Simulation summary

A surface Co atom (bonded to 9 Co, and to F of the adsorbate; level with the adsorbate-free surface's top heavy atom; one of 6 alike) beside the adsorbed product of the step WF5* → WF4* + F* (earlier: WF6 dissociates at its bond to F) on adsorbate-free Co (0001) facet (surface concentration Γ = 1.19 nm⁻²) was studied in RPBE ΔSCF on r²SCAN+rVV10 geometries (remark: its lab check passed, but had no case like this; the product may have lower forms; about the mean of a spin-split line), where its Co 2p3/2 chemical shift referenced to the substrate's own Co 2p3/2 line equals -0.20 eV.